Calculations on vanadium at the gallium position in Sr2LaGaO5 in Fmmm with r2SCAN with HSE06 band edges yield a number of unpaired electrons (q = +2) of 0.00, a number of unpaired electrons (q = +1) of 1, a number of unpaired electrons (q = 0) of 2, a number of unpaired electrons (q = -1) of 3 and a number of unpaired electrons (q = -2) of 4.
Calculations on MgGa2Br2Cl6 in P-3 with r2SCAN+rVV10 (remark: The exfoliation energy lies outside the usual range, so it may be wrong) yield a relaxation strain of the exfoliated layer of -0.2 %, a bulk layer spacing d of 10.58 Å and a distance of closest approach between atoms of different layers of 3.86 Å.
Calculations on a dilute Ga impurity in ThAuSi in P-6m2 with r²SCAN (remark: it replaces Au) yield a heat of solution ΔH_sol at the solubility limit of -0.03 eV and a change in volume on solute incorporation of -3.7 Å³ per solute atom.
Calculations on the random-alloy phase of Mo3S3Se in R-3 with r²SCAN yield a mixing enthalpy ΔH_mix of 1.8 meV atom⁻¹, a regular-solution interaction parameter of 0.017 eV per shared site, a density ρ of 5.46 g/cc and a relative excess volume V^E/V_Vegard of 0.6 %.
With r2SCAN+rVV10, we obtain for SnNb4Se8 in C2/m an energy of exfoliation of 26.7 meV Å⁻², an E_exfoliation of 43 meV atom⁻¹, a density of states D(E_F) of the free-standing layer of 0.45 per eV per atom, a work function W of the 2D sheet of 5.65 eV and a vertical distance between the top and bottom atoms of a layer of 10.91 Å.
Calculations on a defect pair of magnesium at the aluminum position and calcium at the aluminum position in α-alumina in R-3c with r²SCAN yield an E(0/-) - E_VBM of 0.40 eV and an E(-/2-) - E_VBM of 1.18 eV.
With HSE06, we obtain for hydrogen in an interstitial position in DyPS4 in I41/acd (remark: 4f levels left out) an E(+/-) - E_VBM of 2.17 eV and an E_CBM - E(+/-) of 1.04 eV.
With HSE06, we obtain for SrFeF5(001) surface in P21/c (outermost layer F, subsurface F and F, from the bulk band edges) an E_vac − E_CBM of 4.35 eV.
Calculations on Pt on Si's site next to Te on Si's site in diamond cubic Si in Fd-3m with r²SCAN (remark: at or just beyond a band edge in HSE06) yield an E(0/-) - E_VBM of 0.90 eV.
Calculations on a strontium-on-magnesium antisite in SrMgB2O5 in P21/c (in the growth regime where the defect forms most readily) with r2SCAN with HSE06 band edges (remark: further charges may be stable) yield a formation energy with the Fermi level at midgap of 1.99 eV.
Calculations on nitrogen at the oxygen position in Sr2Bi2O5 in P21/m (atomic position 2e: 0.52, 0.25, 0.75) with r2SCAN with HSE06 band edges yield a 300 K emission peak width (FWHM) for capture of a CBM electron by the 0 charge state of 0.47 eV.
Calculations on zirconium selenite(010) surface in P21/c (outermost layer O, subsurface O) with r²SCAN yield a mean in-plane tensile surface stress of -0.1 N/m.